{"formula": "Ba3TiSn2O9", "sg": "P-3m1", "xc": "DFT (PBEsol)", "formation enthalpy [eV atom⁻¹]": -2.6}
{"formula": "silica", "sg": "I41/amd", "xc": "SevenNet-0+D3(BJ) (machine-learned potential)", "formation enthalpy [eV atom⁻¹]": -2.7, "experiment": "SiO2 (phase not stated): formation enthalpy -911 kJ/mol"}
{"formula": "HfNbN2", "sg": "P4/mmm", "xc": "LAK", "remark": "doubtful: it includes the strain energy of another functional's geometry", "formation enthalpy [eV atom⁻¹]": -1.4}
{"formula": "Sn2SSe", "sg": "R-3m", "xc": "DFT (PBEsol)", "formation enthalpy [eV atom⁻¹]": -0.5}
{"formula": "Pb2ZrSnO6", "sg": "P4/mmm", "xc": "DFT (PBE)", "formation enthalpy [eV atom⁻¹]": -1.9}
{"formula": "Sr3Mn2MoO9", "sg": "P63/mmc", "xc": "PBE+U", "formation enthalpy [eV atom⁻¹]": -2.6}
{"formula": "MnFe2Co", "sg": "Imm2", "xc": "DFT (PBE)", "formation enthalpy [eV atom⁻¹]": 0.0}
{"formula": "PtCoNi2Si8", "sg": "Cm", "xc": "DFT (PBE)", "formation enthalpy [eV atom⁻¹]": -0.4}
{"formula": "Ni4AuAgSn4", "sg": "Pm", "xc": "r2SCAN meta-GGA", "remark": "doubtful: it includes the strain energy of another functional's geometry", "formation enthalpy [eV atom⁻¹]": -0.1}
{"formula": "Sc2YGa2N5", "sg": "R3m", "xc": "LAK", "remark": "doubtful: it includes the strain energy of another functional's geometry", "formation enthalpy [eV atom⁻¹]": -1.2}
{"formula": "Co3CdN", "sg": "Pm-3m", "case": "ferromagnetic configuration", "xc": "DFT (PBEsol)", "formation enthalpy [eV atom⁻¹]": -0.1}
{"formula": "AlB2N2Sb", "sg": "Cm", "xc": "rVV10", "formation enthalpy [eV atom⁻¹]": -0.2}